Calculated properties

cobalt at the coincidence-lattice interface between the (110) face of Mo and the (0001) face of Ti (preferred site, one solute per 1.05 nm², interface cell of 15:14 surface cells, relative rotation 0.4°, strain applied to Ti 1.4% and -0.6%) was studied in r²SCAN (remark: an idealized interface, with no sites tried inside the Ti; the partner has distorted), where its distance between the cobalt solute and its closest titanium neighbor equals 2.43 Å, its distance between the cobalt solute and its closest molybdenum neighbor equals 2.63 Å, its m_Hirshfeld of the Co solute equals 1.04 μB and its volume of the Voronoi polyhedron around the Co solute equals 14.2 Å^3.